Q: What does r2SCAN+DMFT at 600 K with a fixed double counting give for Fe$_3$Sn$_4$ (C2/m)?
A: The magnetic-ion character at the poorer band edge in DMFT, set to 0 if gapless or if a wide band determines the gap is 0.00 %.

Task: estimate the PBEsol+DMFT at 600 K with a fixed double counting result for Y$_4$FeGe$_8$ (Pmm2).
Answer: magnetic-ion character at the poorer band edge in DMFT, set to 0 if gapless or if a wide band determines the gap 0.00 %

Task: estimate the PBEsol+DMFT at 600 K with U = 5.6 eV and a fixed double counting result for Fe$_5$B$_2$ (Cmmm) (u: 5.6, double counting: fixed, bands: pbesol, kelvin: 600).
Answer: magnetic-ion character at the poorer band edge in DMFT, set to 0 if gapless or if a wide band determines the gap 0.00 %

Task: estimate the PBEsol+DMFT at 600 K with a fixed double counting result for Mn3FeGe4 (R3) (double counting: fixed, bands: pbesol, kelvin: 600).
Answer: magnetic-ion character at the poorer band edge in DMFT, set to 0 if gapless or if a wide band determines the gap 0.00 % and mean persistent Mn moment (DMFT) 1.91 μB

Task: estimate the PBEsol+DMFT at 600 K result for Mg$_3$IrO$_6$ (R$\bar{3}$).
Answer: magnetic-ion character at the poorer band edge in DMFT, set to 0 if gapless or if a wide band determines the gap 45 %

Q: What does PBEsol+DMFT at 600 K with a fixed double counting give for MnCoCuGe$_2$ (P3m1) (double counting: fixed, bands: pbesol, kelvin: 600)?
A: The magnetic-ion character at the poorer band edge in DMFT, set to 0 if gapless or if a wide band determines the gap is 0.00 %.

Q: What does PBEsol+DMFT at 600 K with a fixed double counting give for tulameenite (FePt$_2$Cu) (double counting: fixed, kelvin: 600)?
A: The magnetic-ion character at the poorer band edge in DMFT, set to 0 if gapless or if a wide band determines the gap is 0.00 %.

Q: What does PBEsol+DMFT at 600 K with a fixed double counting give for MnCoAl$_2$ (I4/mmm) (double counting: fixed, bands: pbesol, kelvin: 600)?
A: The magnetic-ion character at the poorer band edge in DMFT, set to 0 if gapless or if a wide band determines the gap is 0.00 %.

Task: estimate the r2SCAN+DMFT at 600 K with a fixed double counting result for LaCoSb$_3$ (Pbcm).
Answer: magnetic-ion character at the poorer band edge in DMFT, set to 0 if gapless or if a wide band determines the gap 0.00 %

Q: What does r2SCAN+DMFT at 600 K give for ScTi$_2$N$_2$ (Immm)?
A: The magnetic-ion character at the poorer band edge in DMFT, set to 0 if gapless or if a wide band determines the gap is 0.00 %.

Task: estimate the r2SCAN+DMFT at 600 K with a fixed double counting result for MnPd$_6$Bi (P4/mmm).
Answer: magnetic-ion character at the poorer band edge in DMFT, set to 0 if gapless or if a wide band determines the gap 0.00 % and mean persistent Mn moment (DMFT) 4.21 μB

Task: estimate the r2SCAN+DMFT at 600 K with a fixed double counting result for Mn$_2$Co$_3$Al (Cmmm).
Answer: magnetic-ion character at the poorer band edge in DMFT, set to 0 if gapless or if a wide band determines the gap 0.00 % and mean persistent Mn moment (DMFT) 3.13 μB

Q: What does PBEsol+DMFT at 600 K give for ZnTi4N3 (P63/mmc)?
A: The magnetic-ion character at the poorer band edge in DMFT, set to 0 if gapless or if a wide band determines the gap is 0.00 %.

Task: estimate the PBEsol+DMFT at 600 K with a fixed double counting result for Co$_2$GaAl (Fm$\bar{3}$m) (double counting: fixed, bands: pbesol, kelvin: 600).
Answer: magnetic-ion character at the poorer band edge in DMFT, set to 0 if gapless or if a wide band determines the gap 0.00 %

Q: What does r2SCAN+DMFT at 600 K give for potassium chromium disulfide (R$\bar{3}$m) (double counting: following, kelvin: 600)?
A: The magnetic-ion character at the poorer band edge in DMFT, set to 0 if gapless or if a wide band determines the gap is 67 %.

Q: What does r2SCAN+DMFT at 600 K with a fixed double counting give for Fe$_3$CoB$_4$ (Pm)?
A: The magnetic-ion character at the poorer band edge in DMFT, set to 0 if gapless or if a wide band determines the gap is 0.00 %.